Calculated properties

formula & symmetry & case & functional & remark & result \\
\hline
pre-reaction complex of the gas-phase addition MoO2Cl2 + NH3 → MoO(NH2)(OH)Cl2 & - & 2S+1 = 1 & PBE0-D3(BJ)//ωB97X-D3(BJ) & not checked against measurements & H_rel (298 K, separated reactants as zero) -68.2 kJ/mol \\
hcp Ru & P63/mmc & orientation-averaged, single crystal, diffuse surface scattering (p = 0) & r2SCAN + a Boltzmann size-effect model & not checked against measurements & ρ(295 K) of a square wire, w = h = 5 nm 16.2 μΩ cm; ρ(295 K) of a square wire, w = h = 10 nm 11.3 μΩ cm; ρ(295 K) of a square wire, w = h = 20 nm 8.82 μΩ cm; ρ(295 K) of a square wire, w = h = 50 nm 7.35 μΩ cm \\